## (11$\bar{2}$0)-oriented 3R-LaCuO$_{2}$ surface, 5.7 Å film
HSE results
ionization energy: 4.33 eV

## Ba-Sr-Bi compound BaSrBi in Imm2, (010) surface plane, 10.6 Å film
GGA-PBE results
ionization energy: 1.04 eV

## (110)-oriented chalcopyrite AgGaS$_{2}$ surface, 4.0 Å film
GGA-PBE results
ionization energy: 6.20 eV

## (100)-oriented In$_{2}$AsSb surface in Pmn2$_{1}$, 9.1 Å film
rev-vdW-DF2 results
ionization energy: 4.88 eV

## (11$\bar{2}$0)-oriented PbCdSeTe surface in R3m, 8.7 Å film
GGA-PBE results
ionization energy: 5.11 eV

## (010)-oriented SnSiO$_{4}$ surface in Cmmm, 16.1 Å film
HSE06@PBE results
ionization energy: 8.44 eV

## SnPtS4 in C2/m, sheet, 1 layer
HSE06@PBE results
ionization energy: 6.70 eV

## (11$\bar{2}$0)-oriented In$_{2}$CS surface in P3m1, 7.6 Å film
rSCAN results
ionization energy: 5.12 eV

## (11$\bar{2}$0)-oriented Al$_{2}$GaP$_{2}$As surface in P3m1, 5.9 Å film
HSE06+D3(BJ) results
ionization energy: 5.92 eV

## SnGeSe$_{4}$ in P2/m, ultrathin sheet, 1 layer
DFT-LDA results
ionization energy: 5.89 eV

## CdI2-type PtO$_{2}$, ultrathin sheet, 1 layer
HSE06@PBE results
ionization energy: 8.17 eV

## (11$\bar{2}$0)-oriented PbSnSSe surface in R3m, 6.3 Å film
HSE06@PBE results
ionization energy: 4.47 eV